Formula & Case & Theory & Remark & Ru-F distance in the transition state (breaking bond) [Å] & Magnitude of the transition state's imaginary frequency (rigid slab) [cm-1] & Net Bader charge on the adsorbate in the transition state [e] & Zero-point correction to the forward barrier [eV] \\
\hline
RuF(ads) → Ru(ads) + F(ads) on C-covered Ru(0001) (3.9 C atoms/nm²) & slab cell with a surface area of 1.02 nm² & rev-vdW-DF2 & the search may have missed a lower arrangement of the layer & 2.58 & 104 & -0.27 & -0.03 \\
RuF3* dissociation to RuF2* + F* over the Ru/Si-terminated CsCl-type RuSi(110) slab & - & rev-vdW-DF2 & - & 2.77 & 61 & -1.52 & -0.03 \\
*RuF4 → *RuF3 + *F on RuAl(100) (Al-terminated) & - & rev-vdW-DF2 & further bonds break past the saddle & 2.86 & 111 & -3.43 & -0.04 \\